TiSi2 (titanium disilicide) [Fddd, #70], randomly distributed Sn_Si substitutional defects, 2.9 per 100 lattice sites, or 4% of the Si sites by PBEsol → density of states at the Fermi level 0.39 states/(eV atom)
monoclinic hafnium dioxide [P21/c, #14], S-La pair (SO–LaHf), charge 0, spin 1/2, on the O site with 3 Hf at a mean 2.08 Å, about C1 symmetry, nucleus: Hf with 6 O at 2.05 to 2.20 Å and 1 S at 2.49 Å, 2.49 Å from the atom with the most spin by r2SCAN on HSE06 geometries (remark: this charge is never the stable one; the isotropic part lacks core polarization) → ¹⁷⁷Hf isotropic hyperfine parameter a_iso -14.8 MHz, axial part (A∥ − A_iso)/2 of the ¹⁷⁷Hf hyperfine tensor -0.74 MHz